Relaxed structures from a DFT study of one Ne atom in amorphous Y2Si2O7

They can include metastable forms, forms that only their symmetry keeps from distorting, and reference structures, such as a clean host or a free molecule. Many lattices were held, and may come from another functional. Learned potentials proposed many of the starting structures, and made any amorphous part.

A cell of the film with one added Ne (1 Ne, 70 O, 20 Si and 20 Y atoms), relaxed in r2SCAN+rVV10:
111
Lattice="11.1059 0.0941 0.065 0.0935 11.8725 0.4058 0.0668 0.4114 10.7812" pbc="T T T"
O 9.53 2.593 0.608
O 4.798 3.975 0.643
Si 3.175 4.098 0.629
O 8.622 9.008 0.63
O 8.676 6.275 0.767
O 11.155 7.276 0.876
O 2.318 2.765 1.012
Si 8.096 3.011 1.102
Si 10.265 5.926 1.142
O 4.357 10.168 1.065
O 0.818 0.509 1.22
O 6.9 1.928 1.163
Si 5.199 11.508 1.467
Y 6.371 5.406 1.601
O 2.646 5.288 1.663
Si 1.071 10.758 1.671
O 6.771 11.242 1.716
Si 3.119 6.875 1.754
O 10.878 9.925 2.028
O 4.714 7 2.116
Ne 6.53 8.756 2.329
Y 8.726 10.496 2.336
O 4.597 0.363 2.451
O 7.962 3.878 2.475
Y 2.454 1.031 2.723
O 10.288 5.61 2.697
O 2.261 7.854 2.734
O 9.081 0.689 2.774
O 2.115 10.652 2.903
Y 6.776 0.984 3.144
Y 0.111 7.506 3.263
O 9.135 8.593 3.415
O 5.275 4.803 3.489
O 7.411 6.47 3.526
O 0.209 2.098 3.647
O 3.303 2.837 3.701
Si 9.942 1.329 4.005
O 1.319 5.713 4.108
Si 4.679 3.549 4.258
Y 9.033 4.56 4.294
Si 8.33 7.554 4.318
Y 2.967 9.352 4.404
O 7.285 10.832 4.417
O 5.687 2.281 4.546
Y 5.343 6.857 4.525
O 5.104 9.216 4.615
O 8.831 2.253 4.816
Y 1.479 3.631 4.804
O 9.456 6.75 5.156
O 3.319 7.176 5.175
Si 6.484 9.766 5.301
O 2.796 11.742 5.257
Si 1.855 6.512 5.417
O 7.311 8.313 5.357
O 10.429 11.925 5.357
O 0.82 7.793 5.521
O 4.186 3.943 5.761
O 10.681 4.165 5.933
O 7.515 4.455 5.87
Y 4.264 1.678 6.261
O 1.967 2.188 6.45
O 1.946 5.302 6.503
O 5.579 6.2 6.629
O 2.509 9.612 6.685
Si 2.344 11.287 6.742
O 6.219 10.222 6.825
Y 7.952 2.488 6.932
Si 10.417 11.456 6.899
O 6.151 0.875 7.129
Si 6.892 5.363 7.071
O 9.879 9.974 7.086
Y 10.002 7.838 7.164
O 0.86 11.482 7.344
O 9.475 0.71 7.4
Si 10.821 4.415 7.516
Y 3.839 5.165 7.639
O 8.018 6.347 7.673
O 3.418 11.912 7.757
Si 2.07 2.458 8.045
O 9.457 3.747 8.145
O 6.371 4.199 8.138
O 10.831 5.949 8.104
O 2.944 7.208 8.103
Si 2.386 8.725 8.101
Si 6.386 11.199 8.133
O 3.668 2.872 8.219
O 0.916 3.607 8.357
O 0.82 8.527 8.625
O 7.86 11.001 8.807
O 7.801 1.702 9.106
O 1.687 1.417 9.21
O 3.204 9.584 9.151
O 5.409 10.758 9.311
Si 8.793 12.241 9.306
Y 8.895 5.436 9.423
O 9.265 7.925 9.407
Y 1.408 6.58 9.796
O 2.871 4.976 9.869
Y 5.934 2.825 9.996
Y 3.308 11.66 9.952
Y 10.772 9.732 10.433
O 9.858 11.764 10.39
Y 4.841 8.933 10.515
O 4.748 1.088 10.625
O 6.696 7.671 10.589
Y 0.488 2.637 10.717
Si 8.258 8.078 10.681
O 7.466 4.45 10.754
O 10.878 5.293 10.808
O 3.031 7.719 10.976
O 1.564 10.665 10.973

A cell of the film with one added Ne (1 Ne, 70 O, 20 Si and 20 Y atoms), relaxed in r2SCAN+rVV10:
111
Lattice="11.3825 -0.0127 -0.055 -0.011 11.2241 0.1663 -0.0553 0.1671 11.233" pbc="T T T"
O 5.764 5.311 0.115
Si 7.38 5.552 0.235
O 2.967 2.633 0.273
O 7.963 4.013 0.273
O 1.493 6.503 0.297
Si 1.175 8.117 0.306
O 8.618 9.319 0.424
Y 9.982 3.029 0.58
O 10.945 8.307 0.565
Si 0.311 5.454 0.862
O 0.077 0.913 1.146
O 0.726 3.951 1.204
O 2.082 9.042 1.188
O 3.093 0.257 1.298
Y 4.384 9.576 1.475
O 5.27 2.634 1.68
O 7.761 6.077 1.745
O 4.23 7.197 1.717
O 6 11.13 1.775
Y 8.263 11.043 2.014
O 11.061 6.215 2.091
Y 9.266 7.573 2.269
Si 5.721 1.266 2.443
Y 2.335 3.026 2.464
Y 7.074 4.016 2.553
O 9.507 3.247 2.741
Y 1.345 10.554 2.703
O 2.758 5.226 2.816
O 10.278 9.667 2.771
O 7.23 1.705 2.931
Si 4.082 6.184 2.952
O 7.715 9.144 3.176
O 5.331 5.24 3.354
O 3.397 9.63 3.439
O 4.965 0.897 3.84
O 1.353 8.076 3.815
O 9.183 0.397 3.873
O 2.27 0.919 3.945
O 0.684 3.456 3.857
Si 10.473 3.522 4.04
Y 0.945 5.897 4.016
Si 10.113 10.335 4.251
O 10.292 5.115 4.441
O 3.798 7.091 4.379
Si 2.812 8.462 4.365
O 3.667 3.007 4.498
O 8.501 7.115 4.502
Si 3.646 1.394 4.675
O 7.285 3.926 4.721
Si 7.935 8.608 4.686
O 0.231 10.6 4.77
Y 7.886 1.802 5.1
O 9.918 2.744 5.38
Y 5.107 4.368 5.441
O 9.264 9.441 5.381
O 6.615 8.889 5.6
Y 8.687 5.271 5.836
O 2.885 8.983 5.899
O 1.252 6.107 6.114
O 3.618 0.837 6.207
O 6.89 0.264 6.331
Y 1.633 10.914 6.34
O 6.212 6.104 6.366
O 6.027 2.715 6.796
Y 4.363 7.652 6.857
Si 6.688 9.943 6.883
O 3.839 5.249 7.062
O -0.007 0.691 7.191
O 8.435 3.465 7.436
O 10.562 4.937 7.485
Si 0.714 5.49 7.453
O 0.679 9.235 7.581
Y 10.501 2.535 7.746
O 5.282 9.761 7.673
O 8.231 6.418 7.755
O 7.906 9.412 7.799
Y 9.982 10.267 7.812
Si 6.651 6.145 7.932
Y 5.023 0.898 8.047
Si 6.958 3.29 7.984
O 1.6 4.241 8.044
Si 3.251 4.347 8.281
O 8.976 0.961 8.504
O 3.946 2.9 8.463
O 2.976 7.765 8.508
Si 1.424 8.177 8.546
O 6.406 4.678 8.639
O 0.573 6.748 8.559
O 5.728 7.201 8.719
Ne 2.926 10.576 8.682
Y 9.78 6.432 9.216
O 6.797 2.301 9.289
O 9.746 8.66 9.433
Si 7.878 1.04 9.717
O 3.554 5.033 9.728
Y 6.922 8.903 9.812
O 6.817 11.07 9.757
O 10.927 2.264 9.982
O 1.246 8.797 10.029
O 4.332 1.022 10.232
O 1.672 0.712 10.28
O 7.91 6.794 10.423
O 10.662 10.81 10.39
Y 4.872 3.404 10.626
Y 4.124 6.937 10.637
Si 0.144 0.949 10.759
Si 9.957 9.421 10.84
O 10.454 5.348 10.943
O 5.092 8.841 10.89
Si 2.993 1.221 11.113
O 8.478 1.331 11.204

A cell of the film with one added Ne (1 Ne, 70 O, 20 Si and 20 Y atoms), relaxed in r2SCAN+rVV10:
111
Lattice="11.3825 -0.0127 -0.055 -0.011 11.2241 0.1663 -0.0553 0.1671 11.233" pbc="T T T"
O 8.466 1.13 -0.002
O 5.618 5.418 0.182
O 1.519 6.433 0.204
O 3.001 2.624 0.313
Y 9.801 3.098 0.305
O 7.601 3.964 0.333
Si 7.245 5.584 0.293
Si 1.138 8.049 0.309
O 8.574 9.372 0.339
O 10.916 8.258 0.581
Si 0.347 5.41 0.857
O 3.188 0.135 1.086
O 0.158 0.662 1.101
O 0.691 3.869 1.061
O 2.077 8.938 1.193
Y 4.398 9.498 1.465
O 5.298 2.568 1.705
O 4.199 7.196 1.707
O 7.752 6.05 1.784
O 6.02 11.069 1.754
Y 8.295 10.951 2.013
O 11.266 6.238 2.098
Y 2.264 3.031 2.424
Si 5.741 1.182 2.453
O 9.402 3.359 2.55
Y 7.005 3.945 2.583
Y 9.355 7.302 2.578
Y 1.35 10.496 2.645
O 2.755 5.218 2.797
Si 4.067 6.192 2.939
O 10.251 9.513 2.85
O 7.241 1.613 2.963
O 7.693 9.112 3.215
O 5.305 5.254 3.377
O 3.396 9.651 3.43
O 2.246 1.006 3.707
O 0.571 3.642 3.728
O 9.286 0.397 3.841
O 4.927 0.826 3.815
Si 10.355 3.723 3.824
O 1.336 8.113 3.81
Y 1.009 5.933 4.025
O 10.089 5.341 4.167
Si 10.143 10.291 4.274
O 3.759 7.107 4.361
Si 2.794 8.493 4.356
O 3.655 2.981 4.452
Si 3.581 1.361 4.575
O 8.372 7.142 4.677
Si 7.874 8.663 4.749
O 7.068 3.765 4.775
O 0.277 10.566 4.758
Y 7.992 1.764 5.083
O 9.814 3.022 5.208
Y 4.998 4.39 5.45
O 9.222 9.495 5.435
O 6.539 9.039 5.619
Y 8.608 5.159 5.795
O 2.842 9.002 5.892
Ne 1.301 2.618 6.022
O 3.5 0.779 6.102
O 1.17 6.116 6.111
O 6.217 6.051 6.335
O 6.726 0.441 6.409
Y 1.546 10.86 6.422
Y 4.356 7.721 6.835
O 3.762 5.516 6.946
Si 6.577 10.073 6.915
O 11.191 0.642 7.097
O 8.096 3.173 7.125
O 10.584 4.811 7.404
Si 0.71 5.435 7.444
O 4.256 3.09 7.592
O 0.634 9.194 7.607
O 8.247 6.378 7.683
O 5.152 9.874 7.66
O 7.792 9.518 7.817
Y 10.364 2.504 7.854
Si 6.66 6.152 7.891
Y 9.912 10.204 7.88
Y 4.964 0.946 7.975
O 1.714 4.264 8.01
Si 3.379 4.399 8.06
O 2.93 7.733 8.497
O 8.883 0.886 8.574
Si 7.631 3.546 8.617
O 0.517 6.677 8.567
O 5.733 7.234 8.638
Si 1.369 8.117 8.56
O 6.495 4.708 8.678
Y 9.716 6.227 9.229
O 6.788 2.318 9.331
O 9.005 3.881 9.382
O 9.671 8.529 9.432
O 3.755 4.838 9.576
Si 7.775 0.969 9.769
Y 6.904 8.878 9.841
O 6.645 11.069 9.796
O 4.246 1.311 9.986
O 10.952 2.132 9.989
O 1.215 8.746 10.036
O 1.702 0.687 10.159
O 10.674 10.689 10.299
O 7.807 6.725 10.41
Y 4.007 6.91 10.567
Si 0.172 0.806 10.717
Y 5.041 3.427 10.754
O 5.035 8.763 10.845
Si 9.926 9.321 10.82
Si 2.988 1.252 11.02
O 10.351 5.459 11.104

A cell of the film with one added Ne (1 Ne, 70 O, 20 Si and 20 Y atoms), relaxed in r2SCAN+rVV10:
111
Lattice="11.3825 -0.0127 -0.055 -0.011 11.2241 0.1663 -0.0553 0.1671 11.233" pbc="T T T"
O 5.779 5.303 0.119
O 2.961 2.597 0.247
Si 7.397 5.542 0.226
O 7.969 4 0.27
O 1.493 6.489 0.299
Si 1.178 8.101 0.328
O 8.622 9.316 0.416
Y 9.986 3.017 0.573
O 10.947 8.306 0.574
Si 0.31 5.441 0.855
O 0.109 0.894 1.123
O 0.729 3.937 1.192
O 2.084 9.015 1.219
O 3.08 0.232 1.278
Y 4.389 9.567 1.49
O 5.236 2.644 1.695
O 7.774 6.071 1.736
O 4.23 7.19 1.717
O 5.977 11.151 1.77
Y 8.236 11.043 1.995
O 11.058 6.202 2.082
Y 9.266 7.566 2.281
Y 2.333 3.011 2.446
Si 5.7 1.277 2.452
Y 7.071 4.022 2.55
O 9.495 3.268 2.732
Y 1.341 10.547 2.703
O 2.764 5.209 2.8
O 10.248 9.667 2.767
O 7.21 1.715 2.93
Si 4.081 6.176 2.949
O 7.655 9.157 3.146
O 5.332 5.242 3.359
O 3.386 9.623 3.452
O 9.2 0.448 3.819
O 4.948 0.899 3.849
O 0.672 3.458 3.839
O 1.337 8.064 3.829
O 2.259 0.918 3.946
Si 10.462 3.541 4.029
Y 0.96 5.879 4.007
Si 10.088 10.364 4.234
O 10.289 5.137 4.435
O 3.785 7.08 4.376
Si 2.799 8.452 4.372
O 3.653 3.011 4.511
O 8.462 7.143 4.485
Si 3.631 1.399 4.685
O 7.28 3.933 4.719
Si 7.883 8.635 4.659
O 0.209 10.58 4.775
Y 7.886 1.81 5.091
O 9.181 9.512 5.344
O 9.905 2.772 5.373
Y 5.101 4.373 5.447
O 6.573 8.897 5.599
Y 8.674 5.282 5.827
O 2.87 8.969 5.907
O 1.316 6.032 6.098
O 3.598 0.84 6.221
O 6.889 0.27 6.324
Ne 10.454 7.539 6.313
Y 1.621 10.92 6.342
O 6.226 6.103 6.368
O 6.027 2.72 6.794
Y 4.378 7.668 6.862
Si 6.679 9.953 6.883
O 3.861 5.259 7.092
O -0.032 0.71 7.164
O 8.433 3.48 7.439
O 10.596 4.939 7.492
Si 0.756 5.481 7.457
O 0.723 9.298 7.635
Y 10.499 2.555 7.741
O 5.269 9.783 7.676
O 8.242 6.408 7.758
O 7.902 9.415 7.79
Y 9.975 10.298 7.836
Si 6.661 6.144 7.937
Si 6.955 3.293 7.985
Y 5.014 0.889 8.052
O 1.623 4.236 8.078
Si 3.271 4.351 8.305
O 8.974 0.975 8.501
O 3.966 2.904 8.485
O 0.618 6.773 8.529
O 3.017 7.809 8.536
O 6.405 4.68 8.646
Si 1.463 8.212 8.571
O 5.745 7.211 8.719
Y 9.809 6.431 9.202
O 6.794 2.3 9.289
O 9.75 8.656 9.429
Si 7.878 1.044 9.715
O 3.567 5.035 9.753
Y 6.949 8.898 9.821
O 6.831 11.065 9.76
O 10.939 2.255 9.972
O 1.257 8.794 10.06
O 1.679 0.673 10.229
O 4.327 0.975 10.208
O 7.931 6.779 10.412
O 10.655 10.805 10.37
Y 4.872 3.397 10.637
Y 4.149 6.944 10.643
Si 0.16 0.935 10.734
Si 9.964 9.413 10.839
O 10.462 5.334 10.927
O 5.138 8.832 10.922
Si 2.989 1.185 11.085
O 8.483 1.334 11.2

A cell of the film with one added Ne (1 Ne, 70 O, 20 Si and 20 Y atoms), relaxed in r2SCAN+rVV10:
111
Lattice="11.3825 -0.0127 -0.055 -0.011 11.2241 0.1663 -0.0553 0.1671 11.233" pbc="T T T"
O 8.531 1.166 -0.022
O 5.775 5.305 0.124
Si 7.393 5.541 0.231
O 2.955 2.592 0.253
O 7.974 4.003 0.269
O 1.5 6.498 0.29
Si 1.18 8.111 0.319
O 8.617 9.302 0.438
Y 9.992 3.016 0.564
O 10.952 8.311 0.586
Si 0.321 5.441 0.844
O 0.065 0.908 1.153
O 0.74 3.94 1.194
O 2.108 9.023 1.194
O 3.134 0.239 1.306
Y 4.412 9.559 1.513
O 5.261 2.63 1.68
O 7.772 6.07 1.742
O 4.238 7.191 1.73
O 6.009 11.133 1.771
Y 8.271 11.038 2.022
O 11.061 6.2 2.066
Y 9.271 7.558 2.293
Si 5.72 1.264 2.443
Y 2.334 3.012 2.459
Y 7.076 4.014 2.549
O 9.502 3.25 2.718
Y 1.358 10.545 2.69
O 2.767 5.209 2.808
O 10.246 9.661 2.773
O 7.227 1.703 2.935
Si 4.083 6.175 2.959
O 7.692 9.148 3.186
O 5.335 5.238 3.363
O 3.388 9.625 3.46
O 4.961 0.893 3.839
O 0.672 3.456 3.848
O 1.345 8.059 3.788
O 9.203 0.412 3.879
O 2.268 0.931 3.929
Si 10.459 3.542 4.017
Y 0.947 5.885 3.994
Si 10.113 10.336 4.254
O 10.28 5.141 4.398
O 3.786 7.082 4.383
Si 2.791 8.448 4.367
O 3.67 3.006 4.518
O 8.497 7.125 4.514
Si 3.643 1.391 4.674
O 7.282 3.928 4.716
Si 7.921 8.614 4.694
O 0.254 10.557 4.729
Y 7.88 1.803 5.098
O 9.882 2.807 5.371
Y 5.115 4.38 5.449
O 9.252 9.454 5.389
O 6.595 8.891 5.606
Y 8.698 5.261 5.831
O 2.839 8.966 5.902
O 1.257 6.097 6.087
O 3.609 0.818 6.202
O 6.894 0.261 6.335
Y 1.598 10.912 6.328
O 6.233 6.114 6.357
O 6.05 2.716 6.788
Y 4.361 7.675 6.863
Si 6.658 9.946 6.887
O 11.201 0.649 6.969
O 3.866 5.319 7.075
Si 0.734 5.509 7.444
O 8.435 3.479 7.461
O 10.591 4.927 7.485
O 0.693 9.302 7.619
Y 10.455 2.514 7.724
O 8.252 6.428 7.741
O 5.236 9.795 7.654
O 7.863 9.397 7.809
Y 9.925 10.256 7.804
Si 6.669 6.166 7.922
Y 5.025 0.897 8.036
Si 6.952 3.301 7.995
Ne 1.903 1.704 8.06
O 1.651 4.302 8.062
Si 3.295 4.414 8.296
O 8.955 0.964 8.517
O 4.037 2.985 8.463
O 0.577 6.793 8.52
O 2.989 7.815 8.532
O 6.416 4.701 8.635
Si 1.436 8.221 8.561
O 5.749 7.227 8.711
Y 9.795 6.423 9.204
O 6.785 2.31 9.3
O 9.729 8.647 9.444
Si 7.862 1.044 9.73
O 3.566 5.067 9.759
Y 6.952 8.897 9.843
O 6.809 11.069 9.767
O 10.96 2.231 9.961
O 1.225 8.807 10.048
O 4.292 0.993 10.17
O 1.665 0.607 10.328
O 7.924 6.776 10.414
O 10.633 10.802 10.397
Y 4.863 3.41 10.631
Y 4.144 6.959 10.66
Si 0.139 0.917 10.769
O 10.475 5.323 10.917
O 5.137 8.838 10.931
Si 9.955 9.404 10.851
Si 2.994 1.177 11.108

A cell of the film with one added Ne (1 Ne, 70 O, 20 Si and 20 Y atoms), relaxed in r2SCAN+rVV10:
111
Lattice="11.3825 -0.0127 -0.055 -0.011 11.2241 0.1663 -0.0553 0.1671 11.233" pbc="T T T"
O 5.704 5.415 0.125
O 3.048 2.735 0.172
O 7.77 3.993 0.192
Si 7.316 5.583 0.225
O 8.575 9.302 0.361
Y 9.67 2.958 0.469
O 11.004 8.568 0.53
O 10.703 0.66 0.947
Si 0.503 5.668 0.898
O 2.139 9.276 0.979
Ne 0.68 2.648 1.133
Y 4.338 9.959 1.143
O 6.03 0.051 1.54
O 2.777 0.613 1.498
O 1.584 4.79 1.645
O 7.823 6.052 1.701
O 3.973 6.972 1.729
O 5.171 2.702 1.884
O 11.065 6.432 2.017
Y 8.389 11.085 1.963
Y 9.235 7.626 2.278
Si 5.777 1.311 2.516
Y 2.675 3.124 2.595
O 9.584 3.276 2.626
Y 7.161 4.061 2.61
O 10.287 9.597 2.845
Y 1.389 10.433 2.817
O 7.307 1.76 2.892
Si 4.265 6.233 3.099
O 7.713 9.204 3.192
O 3.585 9.679 3.203
O 5.618 5.397 3.348
O 3.166 5.138 3.642
O 0.737 3.317 3.748
O 1.645 8.093 3.731
O 9.174 0.387 3.886
O 5.122 0.805 3.935
Y 1.037 5.898 3.882
Si 10.538 3.487 3.965
O 2.383 0.62 4.188
Si 3.105 8.571 4.257
Si 10.087 10.319 4.291
O 10.361 5.085 4.354
O 4.202 7.327 4.393
O 8.483 7.126 4.482
O 3.735 2.793 4.593
O 7.32 3.894 4.728
Si 7.902 8.618 4.69
Si 3.771 1.193 4.804
O 0.201 10.581 4.809
Y 7.846 1.779 5.129
O 9.919 2.74 5.304
Y 5.027 4.394 5.354
O 9.223 9.442 5.422
O 6.6 8.877 5.638
Y 8.731 5.244 5.796
O 3.058 9.108 5.787
O 1.212 6.028 6.037
O 6.843 0.253 6.368
O 3.697 0.719 6.363
O 6.273 6.027 6.355
Y 1.648 10.879 6.357
O 5.892 2.729 6.72
Y 4.422 7.671 6.845
Si 6.668 9.937 6.921
O 3.872 5.179 7.067
O 11.343 0.622 7.157
O 8.339 3.387 7.344
Si 0.732 5.435 7.41
O 0.632 9.118 7.37
O 10.584 4.843 7.49
Y 10.404 2.467 7.661
O 5.275 9.708 7.73
O 8.296 6.313 7.782
O 7.889 9.396 7.832
Y 9.975 10.171 7.755
Si 6.846 3.256 7.893
Si 6.695 6.092 7.918
O 1.639 4.226 8.052
Y 4.93 0.797 8.194
Si 3.281 4.316 8.309
O 8.835 0.916 8.397
O 2.947 7.78 8.432
Si 1.392 8.168 8.425
O 0.567 6.717 8.508
O 3.951 2.857 8.622
O 6.405 4.638 8.653
O 5.777 7.173 8.674
O 6.652 2.239 9.189
Y 9.839 6.267 9.275
O 9.757 8.49 9.405
Si 7.745 0.991 9.604
O 3.592 5.07 9.72
O 6.669 11.023 9.73
Y 6.881 8.825 9.789
O 1.196 9.008 9.809
O 10.689 2.276 9.924
O 10.472 10.771 10.086
O 3.996 0.602 10.384
O 7.947 6.741 10.404
O 1.372 0.835 10.472
Si 11.157 0.882 10.634
Y 4.953 3.529 10.648
Y 3.958 6.949 10.746
Si 9.885 9.391 10.734
O 5.097 8.764 10.946
O 8.262 1.359 11.091
O 10.731 5.135 11.06
Si 2.767 1.316 11.18
O 1.393 6.952 11.297
Si 1.123 8.559 11.342

A cell of the film with one added Ne (1 Ne, 70 O, 20 Si and 20 Y atoms), relaxed in r2SCAN+rVV10:
111
Lattice="11.3825 -0.0127 -0.055 -0.011 11.2241 0.1663 -0.0553 0.1671 11.233" pbc="T T T"
O 8.521 1.14 -0.014
O 5.749 5.289 0.1
Si 7.365 5.528 0.24
O 2.944 2.599 0.304
O 7.939 3.984 0.305
O 1.432 6.457 0.373
Si 1.166 8.076 0.355
O 8.613 9.305 0.435
Y 9.949 2.991 0.62
O 10.937 8.301 0.589
Si 0.23 5.451 0.961
O 0.083 0.865 1.14
O 2.078 8.998 1.231
O 3.086 0.195 1.257
O 0.639 3.957 1.356
Y 4.38 9.547 1.488
O 5.262 2.62 1.678
O 4.211 7.164 1.708
O 7.724 6.064 1.751
O 5.986 11.116 1.778
Y 8.249 11.03 2.031
O 10.995 6.249 2.168
Y 9.211 7.583 2.272
Si 5.711 1.254 2.443
Y 2.309 3.022 2.52
Y 7.062 4.002 2.557
Y 1.346 10.533 2.709
O 9.513 3.209 2.786
O 10.259 9.652 2.792
O 7.224 1.689 2.928
O 2.742 5.22 2.864
Si 4.072 6.173 2.961
O 7.684 9.147 3.205
O 5.322 5.225 3.352
O 3.407 9.636 3.455
O 4.965 0.894 3.85
O 1.366 8.075 3.815
O 9.181 0.388 3.882
O 2.277 0.929 3.916
O 0.691 3.429 3.955
Y 0.919 5.903 4.04
Si 10.473 3.491 4.091
Si 10.11 10.327 4.269
O 3.823 7.102 4.38
Si 2.82 8.46 4.372
O 3.673 2.998 4.53
O 10.287 5.081 4.488
O 8.499 7.116 4.509
Si 3.641 1.384 4.682
O 7.295 3.918 4.721
Si 7.927 8.605 4.711
O 0.233 10.589 4.784
Y 7.876 1.787 5.096
O 9.903 2.705 5.421
Y 5.137 4.363 5.435
O 9.255 9.439 5.402
O 6.607 8.868 5.635
Y 8.673 5.28 5.856
O 2.884 8.977 5.907
O 1.205 6.232 6.115
O 3.599 0.814 6.212
O 6.879 0.255 6.328
O 6.279 6.084 6.366
Y 1.624 10.886 6.372
O 6.064 2.708 6.797
Y 4.391 7.666 6.846
Si 6.677 9.944 6.904
O 3.894 5.307 7.022
O -0.021 0.67 7.206
Si 0.731 5.51 7.425
O 8.449 3.495 7.487
O 10.593 4.928 7.513
O 0.701 9.236 7.641
Y 10.488 2.521 7.744
O 5.262 9.778 7.682
O 1.674 4.239 7.843
O 8.262 6.427 7.786
O 7.897 9.418 7.82
Y 9.978 10.256 7.845
Si 6.679 6.145 7.943
Y 5.016 0.893 8.04
Si 6.966 3.291 8.004
Si 3.293 4.372 8.208
O 3.979 2.925 8.415
O 8.956 0.953 8.511
O 3.015 7.786 8.516
O 6.406 4.683 8.649
O 0.624 6.716 8.598
Si 1.458 8.165 8.581
O 5.749 7.211 8.709
Y 9.807 6.395 9.249
O 6.789 2.3 9.306
O 9.741 8.625 9.45
Si 7.862 1.031 9.729
O 3.559 5.046 9.669
Y 6.942 8.892 9.831
O 6.802 11.062 9.77
O 10.885 2.234 10.001
O 1.281 8.743 10.079
O 1.656 0.699 10.239
O 4.297 1.031 10.19
Ne 1.189 4.209 10.178
O 7.908 6.764 10.431
O 10.652 10.781 10.374
Y 4.837 3.397 10.617
Y 4.139 6.938 10.617
Si 0.131 0.921 10.75
O 5.123 8.819 10.914
Si 9.954 9.397 10.851
O 10.379 5.34 11.04
Si 2.971 1.195 11.099

A cell of the film with one added Ne (1 Ne, 70 O, 20 Si and 20 Y atoms), relaxed in r2SCAN+rVV10:
111
Lattice="11.1289 -0.1791 0.0739 -0.1828 11.2254 0.2888 0.0682 0.2867 11.6338" pbc="T T T"
Si 10.933 10.015 0.617
O 3.462 1.236 0.751
O 5.016 6.88 0.821
O 6.146 3.522 0.952
Si 7.661 4.044 0.975
O 0.536 7.322 1.039
O 1.302 10.455 1.038
O 8.575 2.783 1.532
O 7.43 8.456 1.595
O 3.284 8.731 1.687
O 7.956 5.396 1.752
Y 5.372 1.511 1.87
Y 9.358 7.092 1.853
O 10.141 9.386 1.91
O 10.823 1.788 1.978
O 3.599 3.822 2.076
Si 4.189 7.468 2.059
O 5.671 10.519 2.144
Y 1.937 2.034 2.281
Si 6.43 9.207 2.609
O 1.144 4.406 2.687
Si 9.484 2.192 2.756
O 3.238 6.369 2.762
Y 1.383 8.775 2.879
Si 2.69 4.826 2.983
O 5.367 7.991 3.138
O 3.804 1.219 3.321
O 8.74 0.882 3.377
O 10.896 7.106 3.531
O 0.72 10.923 3.735
Y 9.652 10.259 3.906
O 9.625 3.162 4.044
O 7.277 9.474 4.027
O 8.439 6.889 4.173
O 1.19 2.145 4.452
O 2.696 4.616 4.596
O 6.341 1.978 4.696
O 2.464 8.606 4.717
Si 1.028 0.584 4.84
Y 0.389 4.224 4.844
Y 6.293 6.638 4.79
Si 9.917 7.11 4.826
O 5.836 4.66 5.179
Y 4.299 0.841 5.351
O 10.044 8.64 5.405
O 10.651 0.187 5.545
Y 8.736 1.69 5.547
Si 6.937 9.745 5.61
Si 6.114 3.19 5.773
O 10.392 5.926 5.833
O 4.393 7.076 5.834
O 5.492 10.302 5.925
Si 3.046 8.031 6.099
O 2.032 11.283 6.058
O 8.096 10.671 6.191
O 7.026 8.239 6.347
O 4.731 2.844 6.613
Y 3.44 5.081 6.566
O 7.467 3.07 6.698
O 2.044 6.894 6.76
O 10.195 2.829 6.889
O 1.186 4.423 7.154
O 3.345 9.101 7.297
Y 9.896 9.83 7.371
O 4.25 0.424 7.629
O 1.344 1.789 7.72
Y 0.118 6.642 7.725
Si 0.434 3.079 7.788
O 7.052 6.042 7.796
Si 7.615 7.573 7.804
O 9.195 7.763 7.8
Y 5.158 9.801 8.182
O 0.529 9.125 8.327
Y 2.065 11.11 8.293
O 4.534 5.238 8.377
Y 8.687 3.465 8.603
O 6.551 0.408 8.785
Y 5.015 2.129 8.859
Si 6.026 5.283 8.908
O 6.873 8.451 8.923
O 9.575 11.128 9.01
O 6.56 3.764 9.093
O 9.624 5.502 9.098
O 10.936 3.192 9.325
Ne 3.844 7.507 9.638
O 3.013 1.036 9.93
Si 0.915 8.876 9.9
O 0.882 7.237 10.035
Si 9.233 0.366 10.143
O 2.325 9.607 10.138
O 8.77 1.908 10.191
O 6.113 6.034 10.343
O 3.92 3.366 10.448
Si 6.329 11.172 10.63
Si 9.443 5.739 10.672
O 5.364 9.809 10.678
O 10.906 9.325 10.945
Si 2.919 2.239 11.016
O 7.832 10.645 11.043
O 8.493 4.452 11.104
O 5.739 1.079 11.162
O 8.902 7.153 11.191
Y 6.776 7.987 11.168
O 10.409 0.405 11.342
Y 10.533 2.823 11.467
O 10.82 5.294 11.528
O 1.528 2.769 11.592
Si 1.023 6.515 11.585
Y 4.449 5.085 11.742
O 2.433 5.829 11.654
Y 3.468 10.625 11.799
